Computed values

[r²SCAN] Sr2BiH2 [I4/mmm]: volume = 23.5 Å³/atom
[r²SCAN] CaZn2Al2 [P4/mmm]: density = 3.928 g/cm³, mean distance to the nearest neighbour = 2.652 Å, lattice constant a = 4.090 Å, lattice constant c = 5.682 Å, mean distance from the Ca site to its 16 nearest neighbours = 3.321 Å
[PBEsol] hexagonal delafossite ScCuO2, uniaxial strain ε = -1% along [1-100]: energy relative to the unstrained cell = 0.705 meV/atom, uniaxial stress, positive in tension = -1.802 GPa
[PET-OMAD-S (machine-learned potential)] CsKLi2ZrSe4 [P2]: formation energy = -1.29 eV/atom
[SevenNet-l3i5 (machine-learned potential)] Mg4HgZnTe6 [P3m1], at the lattice parameters of Cd4HgZnTe6: lowest optical phonon at the zone centre (negative if imaginary) = 19.09 cm⁻¹
[PBEsol] Cs2LiAlCl6 [Fm-3m]: Poisson's ratio (Hill average) = 0.281, longitudinal speed of sound in a polycrystal = 3.504 km/s, transverse speed of sound in a polycrystal = 1.933 km/s, elastic Debye temperature = 219.9 K
[BLYP] cubic antiperovskite Ca3GeO (remark: doubtful): lowest optical phonon at the zone centre (negative if imaginary) = 84.28 cm⁻¹
[r²SCAN] BeCu2SnTe4 [I-4], uniaxial strain ε = -0.8% along [100] (remark: without LO-TO splitting): highest zone-center phonon frequency = 422 cm-1
[PBEsol] Li3Cl2At [Imm2], +2.4% biaxial strain in the (001) plane, other dimensions held: energy relative to the unstrained cell = 4.029 meV/atom, mean in-plane stress, positive in tension = 1.048 GPa
[HSE06] Ru2Al [P-3m1] (remark: not the ground state): formation energy = -0.50 eV/atom
[OFR2] L10 NbIr, uniaxial strain ε = -0.5% along [100]: density of states within about 0.2 eV of the Fermi level = 0.803 states/eV per atom, mean Fermi velocity = 6.240 10⁵ m/s, energy relative to the unstrained cell = 0.528 meV/atom, uniaxial stress, positive in tension = -1.889 GPa
[HSE06] ordered In0.5Ga0.5P0.5Sb0.5 [Pmm2], +3% uniaxial deformation along [100], cell otherwise fixed: lowest optical phonon at the zone centre (negative if imaginary) = 39.25 cm⁻¹